First-principles data

We ran transition-state theory on r²SCAN+rVV10 on the reaction NH3(g) → NH2* + H* (dissociative adsorption) at neighbouring atoms of two dimers in one row (bare Si and bare Si) on 2×1 reconstruction of the clean Si(001) surface (2.36 nm² cell) (remark: this method missed its lab check on barriers; the path was followed in a higher electronic state) and found that its log10 of the gas-surface reaction rate in s⁻¹ per free site at a reactant gas pressure of 1 Torr and 1000 °C is 4.6, its log10(k/s⁻¹) from the adsorbed state at 400 °C is 5.9, its log10(k/s⁻¹) from the adsorbed state at 600 °C is 7.4, its log10(k/s⁻¹) from the adsorbed state at 800 °C is 8.4 and its log10(k/s⁻¹) from the adsorbed state at 1000 °C is 9.1. We ran transition-state theory on rev-vdW-DF2//r²SCAN+rVV10 on the etch step (*CH2)SiF2(CH3) + H2O(g) → *CH3 + SiF2(CH3)(OH)(g) (H2O breaking the last Si-C back bond) on α-cristobalite SiO2(101) slab terminated by 4.9 single Si–OH groups per nm² of surface (1.63 nm² cell) (remark: r2SCAN+rVV10 missed its lab check on barriers) and found that its log₁₀[r(1 Torr, 25 °C)/s⁻¹] for reaction from the gas phase (r per free site) is -23.8, its log₁₀[r(1 Torr, 250 °C)/s⁻¹] for reaction from the gas phase (r per free site) is -13.0, its log₁₀[r(1 Torr, 600 °C)/s⁻¹] for reaction from the gas phase (r per free site) is -7.2, its log10(k/s⁻¹) for barrier crossing from the adsorbed state at 25 °C is -22.4, its log10(k/s⁻¹) for barrier crossing from the adsorbed state at 250 °C is -7.6 and its log10(k/s⁻¹) for barrier crossing from the adsorbed state at 600 °C is 0.3.